DFT results

crystal	system	functional	remark	¹⁷O NMR quadrupolar coupling parameter C_Q [MHz]
InGaZnO₄ in the amorphous state	O atom (bonded to 1 In, 1 Ga and 2 Zn; 3.38 Å from the defect) at an O vacancy (charge 0; the missing O was bonded to 2 Ga and 1 Zn; nearest metals In at 2.1 Å, Zn at 2.1 Å, Ga at 2.2 Å, Ga at 2.9 Å and In at 3.2 Å)	LAK on r2SCAN geometries	such values missed their lab check; a learned potential made the glass	-2.25